Crystal & Case & Theory & Antimony–oxygen separation along the bond to the leaving group [Å] & Imaginary frequency magnitude [cm⁻¹] \\
\hline
second transition state in the aqueous cleavage of the Sb-O bond of Sb(OH)2-OSb(OH)2 (a cluster model of the native oxide of a III-V compound of Sb) by HCl & 3 further explicit waters, etchant at 1 mol/L, its parts already together, associative path; at this point: H transfer & B3LYP-D4/C-PCM & 2.142 & 581 \\